Simulation summary

ion-pair production in the gas phase (e + WHCl4 → WHCl3⁺ + Cl⁻ + e) by ωB97M-V//ωB97X-D3(BJ) (remark: not checked against measurements) -> reaction threshold energy from thermochemistry at 0 K 7.54 eV
In-Ga-Zn oxide (amorphous, 1:4:1 metal atomic ratio), Ga atom (neighbours O at 1.86, 1.86, 1.86 and 2.02 Å; nearest metal Zn at 2.75 Å; 1.96 Å from the defect) at an O vacancy (charge +1; the missing O was bonded to 3 Ga and 1 Zn; nearest metals Ga at 1.7 Å, Ga at 2.0 Å, Ga at 2.4 Å, Zn at 2.6 Å and Ga at 3.6 Å) by LAK on r2SCAN geometries (remark: not checked against measurements; a learned potential made the glass; the isotropic part lacks core polarization; this form is never the stable one in HSE06) -> isotropic component of the ⁶⁹Ga hyperfine coupling tensor 284 MHz, ⁶⁹Ga principal HFCC (smallest in magnitude) 260 MHz, intermediate-magnitude ⁶⁹Ga A-tensor principal component 263 MHz, largest-magnitude ⁶⁹Ga A-tensor principal component 330 MHz
β-Si3N4(0001) with 6.0 OH and 6.0 NH per nm², etch step (*N)2(*NH)Si(OH) + HF(g) + HF(g) → (*N)2SiF(OH)···*NH2 + HF(g) (HF adding across the Si-N back bond (to *NH), with a second HF as the proton's relay), 1.50 nm² cell by r2SCAN+rVV10 (remark: one edge is a state of the slab's back; the surface is metastable, as it has a lower form) -> calculated initial thin-slab band gap including surface states 4.63 eV, calculated HOMO–LUMO gap of the thin slab after the step (including surface states, any gaseous product removed) 4.62 eV
Ni(tmeda)Cl2* + AlCl3* → Ni(tmeda)Cl* + AlCl4* on the Al/Ni-terminated NiAl(110) surface, tmeda: tetramethylethylenediamine by harmonic transition-state theory on optB88-vdW//rev-vdW-DF2 (remark: the same calculation in rev-vdW-DF2 missed its lab check on barriers; the path may rise further; a lower minimum lies just before the saddle; only an estimate, as no saddle converged; further bonds break past the saddle) -> log10(kf/s⁻¹) at 200 °C, per site at unit coverages 7.8, log10(kf/s⁻¹) at 300 °C, per site at unit coverages 8.5, log10(kf/s⁻¹) at 400 °C, per site at unit coverages 9.0
the reaction IrCl(CO)* → IrCl* + CO* on Si-terminated IrSi(011) (axes b < a < c) by RPBE//rev-vdW-DF2 -> transition-state energy relative to the adsorbed reactant 0.84 eV
polar Pca2_1 Hf0.5Zr0.5O2(001) slab between the Ti faces of two TiN(111) electrodes shorted together, 8 cation planes thick, ordered alloy, rock-salt TiN strained to fit the film, abrupt single-domain model, polarization counted from cubic fluorite, with 1/2 O added for each outermost cation at its top interface by LDA on r2SCAN+rVV10 geometries (remark: not checked against measurements; such voltages were far off in lab checks, mostly with the wrong sign) -> (φn^top − φn^bottom)/e at zero displacement field -0.11 V
Mo(CO)6 on pristine rutile-type TiO2(110), intact molecule, surface coverage 0.87 nm^-2 by r2SCAN+rVV10 -> surface distortion energy 0.06 eV, adsorbate deformation energy 0.11 eV, interaction term of the adsorption energy, with adsorbate and surface in their deformed geometries -1.06 eV, ΔEc,nl on adsorption (nonlocal dispersion term) -0.54 eV
aqueous reaction Si(NH2)2F-NHSiH3 + NH2O⁻ (Si–N scission, SiN_x cluster model), microsolvated by 3 extra waters, 1 mol/L etchant, associative route by ωB97M-V/SMD//B3LYP-D4 (remark: this method missed its lab check; probably overstates the barrier, as another protonated group would leave first; ωB97M-V's Si-N barriers are far below those from measured etch rates) -> gas-phase electronic term ΔE‡_gas of the Gibbs energy of activation at 25 °C 15.3 kJ/mol, continuum solvation contribution to the Gibbs energy of activation at 25 °C 45.1 kJ/mol, ZPE correction to the activation free energy at 25 °C -4.9 kJ/mol, thermal enthalpy contribution to ΔG‡ at 25 °C -1.1 kJ/mol, entropic contribution (−TΔS‡) to the Gibbs free energy of activation at 25 °C 4.1 kJ/mol
adsorbate-free Si0.5Ge0.5(100) with p(2×2) dimer buckling, reaction Si2H6 → SiH2(SiH3)* + H*, 1.22 nm² surface unit cell, gas-phase pressure of 10 Pa by transition-state theory on HSE06-D3(BJ)//r2SCAN+rVV10 (remark: r2SCAN+rVV10 missed its lab check on sticking probabilities; a lower path may exist; one random arrangement of the alloy; the product can fall back, so it assumes a further step that takes 1 s) -> log10 of the net rate per site in s⁻¹ at 150 °C, ignoring competing reactions 4.5, log10 of the net rate per site in s⁻¹ at 250 °C, ignoring competing reactions 4.1, log10 of the net rate per site in s⁻¹ at 350 °C, ignoring competing reactions 3.2, log10 of the net rate per site in s⁻¹ at 450 °C, ignoring competing reactions 1.3
single tungsten adatom at an A-type step, with its square microfacet, on Al(111) by GGA-PBEsol (remark: the same calculation in r2SCAN+rVV10 missed its lab check on metal adatoms; the adatom is metastable, as it's lower once it enters or rearranges the surface) -> energy change on adsorbing a free atom at the step's foot (negative if bound) -6.518 eV
short-circuited thin-film capacitor of (001)-oriented P4mm BaTiO3 contacted by the SrO planes of two SrRuO3(001) electrodes, 13 cation planes thick, ending in TiO2, cubic perovskite SrRuO3 strained to fit the film, abrupt single-domain model, at the interface that the polarization points toward by r2SCAN+rVV10 (remark: not checked against measurements) -> Ti(film)–O(electrode) contacts per unit interface area 6.4 per nm², smallest interatomic separation between film-side Ti and electrode-side O 1.86 Å, ⟨d⟩ of Ti(film)–O(electrode) contacts 1.86 Å, O(film)–Sr(electrode) contacts per unit interface area 25.4 per nm², smallest interatomic separation between film-side O and electrode-side Sr 2.78 Å, ⟨d⟩ of O(film)–Sr(electrode) contacts 2.78 Å
otherwise H-covered 4H-SiC(000-1) with bilayer steps, band of the antisymmetric deformation of SiH3 bonded to Si (2 modes per cell) at the reacting site after the step SiH4(g) → SiH3* + H* (at an atom of a step's edge and the lower terrace's nearest (bare Si and bare C); with very narrow terraces), cell area 2.6 nm² by rev-vdW-DF2 (remark: not checked against measurements; the product may have lower forms) -> out-of-plane IR intensity per cell 11 km/mol
HfSiO4-covered Si(001), O atom (bonded to 2 Si at 1.64 to 1.66 Å with an angle of 141°; 4.2 Å from the defect's centre; 0.1 Å into the Si from the interface) at a Si dangling bond (backed by three Si) (charge -1; 0.3 Å into the Si from the interface) in a stack by r2SCAN ΔSCF on HSE06 geometries (remark: atoms' shifts narrowly missed their lab check; one small model of the interface; includes this model's interface dipole) -> O 1s core-electron binding energy shift (ΔCEBE), zeroed at the interior average of the amorphous HfSiO4 film without the defect -0.69 eV
CF3 adsorbed on hydroxylated m-HfO2(-111), 2.3 terminal + 2.3 bridging OH nm⁻², intact molecule, surface coverage 0.76 nm^-2 by rev-vdW-DF2//r2SCAN+rVV10 (remark: not checked against measurements; a bond of the surface opens) -> adsorption energy E_ads (negative = exothermic) -0.90 eV
N at the Σ5 (310)[001] symmetric tilt boundary in body-centred cubic Mo, interstitial occupancy, solute areal density of 3.19×10¹⁴ cm⁻² by r²SCAN -> closest N-Mo approach 2.09 Å, QTAIM (Bader) atomic charge of the N solute -1.49 e, solute-induced expansion normal to the boundary (relative to the clean boundary) 0.08 Å
scandium-doped wurtzite GaN (8.33% of cation sites), (0001) film, +1% epitaxial strain, one Ga44Sc4N48 SQS supercell by GGA-PBEsol (remark: the same calculation in r2SCAN+rVV10 missed its lab check) -> ε∞ (E ⊥ c) 6.04, electronic contribution-only relative permittivity ε∞,33, 3 ∥ c 6.17